Computed values

Crystal & Space group & Case & Functional & Remark & Result \\
\hline
zinc oxide ZnO & - & point defect Cr$_\text{Zn}$, defect conc. 1E20/cm3, q = +2, 2 unpaired e⁻, excl. free-carrier scattering & PBEsol (partly with r2SCAN force constants) + T-matrix and Boltzmann transport & the same calculation in r2SCAN missed its lab check on dopants that give free carriers; the defect's scattering is probably a little low; leaves out scattering by the defect's spin or reorientation & mean phonon-defect scattering rate from the force-constant change alone (1.5 THz) 1.3 ns⁻¹; mean phonon-defect scattering rate from the force-constant change alone (2 THz) 4.8 ns⁻¹; mean phonon-defect scattering rate from the force-constant change alone (3 THz) 48 ns⁻¹; mean phonon-defect scattering rate from the force-constant change alone (4 THz) 52 ns⁻¹ \\
zinc indium gallium oxide ZnInGaO$_{4}$ & R3m, rhombohedral & point defect W$_\text{In}$, ordered structure, charge state +2, 1 unpaired electron, free-carrier scattering neglected, defect concentration 1 × 10²⁰ cm⁻³ & r2SCAN + T-matrix and Boltzmann transport & this method missed its lab check on dopants that give free carriers; the defect's scattering is probably a little low; leaves out scattering by the defect's spin or reorientation; the change in the bonds probably reaches beyond the atoms calculated; the real, disordered material conducts heat much less well & mean phonon-defect scattering rate from the force-constant change alone (0.5 THz) 0.050 ns⁻¹; mean phonon-defect scattering rate from the force-constant change alone (1 THz) 0.91 ns⁻¹; mean phonon-defect scattering rate from the force-constant change alone (1.5 THz) 8.0 ns⁻¹; mean phonon-defect scattering rate from the force-constant change alone (2 THz) 80 ns⁻¹; mean phonon-defect scattering rate from the force-constant change alone (3 THz) 60 ns⁻¹; mean phonon-defect scattering rate from the force-constant change alone (4 THz) 93 ns⁻¹ \\
β-Ga2O3 & C2/m & interstitial P, charge +5, no free-carrier scattering, 1e20 defects/cm³ & r2SCAN + T-matrix and Boltzmann transport & this method missed its lab check on dopants that give free carriers; the defect's scattering is probably a little low; the longest shear waves are probably too slow; rough, as a distortion around the defect is nearly unstable & mean phonon-defect scattering rate from the force-constant change alone (1 THz) 270 ns⁻¹ \\
zinc blende BP & F-43m, cubic & point defect W$_\text{B}$, 1 × 10²⁰ cm⁻³ neutral defects, each with 1 unpaired spin & r2SCAN + T-matrix and Boltzmann transport & this method missed its lab check; leaves out scattering by the defect's spin or reorientation; rough, as its electronic state depends on the k-points; the force constants are rough; sensitive to a small gap between the defect's levels & mean phonon-defect scattering rate from the force-constant change alone (1.5 THz) 0.23 ns⁻¹; mean phonon-defect scattering rate from the force-constant change alone (2 THz) 0.72 ns⁻¹; mean phonon-defect scattering rate from the force-constant change alone (3 THz) 3.7 ns⁻¹; mean phonon-defect scattering rate from the force-constant change alone (4 THz) 12 ns⁻¹; mean phonon-defect scattering rate from the force-constant change alone (6 THz) 160 ns⁻¹; mean phonon-defect scattering rate from the force-constant change alone (8 THz) 190 ns⁻¹ \\